Formula & Space group & System & Theory & Remark & Substitution energy [eV] \\
\hline
delta-tungsten mononitride & - & substitutional Rh on the W site (RhW), 1-in-18 replacement & r2SCAN+rVV10 & - & -0.25 \\
tetragonal CuZn2GaTe4 & I-42m, tetragonal & substitutional As on the Te site (AsTe), 1-in-20 replacement & SG4 & doubtful: it includes the strain energy of another functional's geometry & 0.70 \\
rhombohedral BaCuZnAl & R3m, rhombohedral & substitutional Cd on the Al site (CdAl), 1-in-8 replacement & r2SCAN & - & 0.40 \\
monoclinic Cd6SSe2Te3 & Cm, monoclinic & substitutional Hg on the Cd site (HgCd) (site 5 of 6), 1-in-18 replacement & PET-MAD-S 1.6 (machine-learned potential) & - & 1.10 \\
L12 VCo3 & - & substitutional Rh on the Co site (Rh_Co), 1-in-24 replacement & MACE-MPA-0 (machine-learned potential) & - & -0.09 \\
tetragonal YRu4Sn6 & I-42m, tetragonal & substitutional Si on the Sn site (SiSn) (site 1 of 2), 1-in-18 replacement & HSE06 & - & -0.23 \\
laitakarite (Bi4Se3) & R-3m & Ag substituting for Bi (3-fold site), 1 in 16 & r2SCAN+rVV10+SOC & doubtful: it includes the strain energy of another functional's geometry & 1.17 \\
TiSi2-type RuAl2 & - & substitutional In on the Al site (InAl), 1-in-32 replacement & vdW-DF3-opt2 & doubtful: it includes the strain energy of another functional's geometry & 1.65 \\
tetragonal ScRh2NiB & P4/mmm, tetragonal & substitutional Ru on the Rh site (RuRh), 1-in-12 replacement & PET-OMat-S (machine-learned potential) & - & 0.65 \\
Mg2Ga & P-62m & Pb substituting for Mg (13-fold site), 1 in 18 & PBEsol & - & 0.49 \\
CaSnO3 & R-3 & Pd substituting for Ca, 1 in 6 & MACE-MPA-0+D3(BJ) (machine-learned potential) & - & 7.24 \\
Zr3GeO8 & Fmm2 & H substituting for O (4-fold site), 1 in 16 & HSE06 & - & 5.60 \\
trigonal ordered GeS0.5Se0.5 & P3m1, trigonal & substitutional Cl on the S site (ClS) (site 1 of 3), 1-in-12 replacement & r2SCAN & doubtful: it includes the strain energy of another functional's geometry & 0.41 \\
L12 Ni3In & - & substitutional Zr on the Ni site (ZrNi), 1-in-24 replacement & SevenNet-0 (machine-learned potential) & - & -1.32 \\
monoclinic Ag2HgBr2I2 & C2, monoclinic & substitutional Cu on the Ag site (CuAg) (site 1 of 2), 1-in-10 replacement & HSE06 & - & 0.08 \\
AlB2-type manganese diboride & - & substitutional Mg on the Mn site (MgMn), 1-in-8 replacement & SevenNet-l3i5 (machine-learned potential) & - & 0.40 \\